unsupported (001) nanosheet comprising 6 cationic layers of orthorhombic Pca21-HfO2, polar axis c, with 1 H2O taken up on each face per 26 Å² cell, faces named by its polarization as cut by PBEsol on r2SCAN+rVV10 geometries (remark: the same calculation in r2SCAN+rVV10 missed its lab check; the film left that phase as it relaxed, and what it became depends on the search; rough, as the bare film leaves this phase) -> energy change from the bare film (per H2O taken up, negative if favorable) -1.392 eV